formula & space group & case & method & result \\
\hline
orthorhombic Sn3Pd2Ag6Sb & Pmm2 & - & PBEsol+DMFT & max. long-lived d moment (PM state) 0.015 Bohr magnetons; instantaneous d-shell moment (maximum over sites) 0.594 Bohr magnetons; ratio of the quasiparticle effective mass to the band mass 1.007 \\
orthorhombic RuTa5 & Cmmm & [010]–[100] shear strain: +4.5% & PBEsol+DMFT & max. long-lived d moment (PM state) 0.025 Bohr magnetons; instantaneous d-shell moment (maximum over sites) 1.524 Bohr magnetons; ratio of the quasiparticle effective mass to the band mass 1.014 \\
RhCo2Pt2Al5 & P4/mmm & - & PBEsol+DMFT & max. long-lived d moment (PM state) 0.300 Bohr magnetons; instantaneous d-shell moment (maximum over sites) 1.349 Bohr magnetons; ratio of the quasiparticle effective mass to the band mass 1.414 \\
tetragonal FeRuBa2O6 & I4/mmm & - & PBEsol+DMFT & max. long-lived d moment (PM state) 4.627 Bohr magnetons; instantaneous d-shell moment (maximum over sites) 4.664 Bohr magnetons \\
orthorhombic Mn3C4 & Immm & - & PBEsol+DMFT & max. long-lived d moment (PM state) 2.736 Bohr magnetons; instantaneous d-shell moment (maximum over sites) 3.069 Bohr magnetons \\
cubic Fe4ReY & F-43m & - & PBEsol+DMFT & max. long-lived d moment (PM state) 1.450 Bohr magnetons; instantaneous d-shell moment (maximum over sites) 2.257 Bohr magnetons; ratio of the quasiparticle effective mass to the band mass 2.953 \\
tetragonal MoCuO4 & P4/nbm & - & PBEsol+DMFT & max. long-lived d moment (PM state) 0.952 Bohr magnetons; instantaneous d-shell moment (maximum over sites) 0.988 Bohr magnetons \\
rhombohedral MnBiO3 & R3m & - & PBEsol+DMFT & max. long-lived d moment (PM state) 3.873 Bohr magnetons; instantaneous d-shell moment (maximum over sites) 4.002 Bohr magnetons \\